Simulation summary

LaScB2O6 (space group R-3), -1.5% uniaxial strain along [11-20] / PBE0 / calculated smallest direct gap: 7.483 eV
InGa4AlP6 (space group R3), +1% biaxial strain in the (0001) plane / RPBE / calculated smallest direct gap: 1.347 eV
Sc4Ga3BN8 (space group Pm), at 3 GPa / HSE06 hybrid DFT / calculated smallest direct gap: 3.416 eV
MgGeZnO3 (space group P3m1), on the lattice of MgCdZnO3 / DFT-LDA / calculated smallest direct gap: 1.296 eV
Ga3Al3NAs5 (space group Pmm2), +1.6% biaxial strain in the (001) plane / HSE06@PBE / calculated smallest direct gap: 1.278 eV
NaLiS2 (space group P3m1) / HSE06@PBE / calculated smallest direct gap: 2.276 eV
Bi2Al2As3I3, two-dimensional structure / HSE06 hybrid DFT / calculated smallest direct gap: 1.466 eV
ordered WS0.5Se1.5, two-dimensional structure / r2SCAN meta-GGA / calculated smallest direct gap: 1.700 eV